interstitial H near the interface of amorphous ZrO2 on amorphous Al2O3 (5.8 Å into the amorphous ZrO2 from interface 2, bonded to 1 O at charge +1, bonded to 2 Zr at charge -1) was studied in DFT-HSE06 (remark: one site in one model; shallow levels aren't counted), where its equilibrium charge state for E_F = E_VBM of a-ZrO2 equals 1 e and its equilibrium charge state at E_F = E_C in a-ZrO2 equals -1 e.